{"formula": "cobalt aluminide", "sg": "Pm-3m, No. 221", "case": "freestanding 0.41 nm thick membrane with (111) surface orientation, made, 5 atomic layers, Al-terminated on both sides, T = 300 K, transport along [1-21]", "xc": "GGA-PBEsol", "remark": "not checked against measurements", "ratio to the bulk's conductivity (at the same constant relaxation time)": 1.07}
{"formula": "IrAl", "sg": "Pm-3m", "case": "free-standing 0.96 nm diameter [111] nanowire, 28 atoms per repeat, as Al14Ir14, 300 K, current along the wire", "xc": "RPBE on rescaled r²SCAN geometries", "remark": "not checked against measurements; functionals differ widely on its moments; very sensitive to the Fermi level", "ratio to the bulk's conductivity (at the same constant relaxation time)": 0.460}